Calculated properties

Task: estimate the r2SCAN result for Cu₁₂Fe₁₇RuO₄₀ (C2/m).
Answer: formation energy -1.3 eV per atom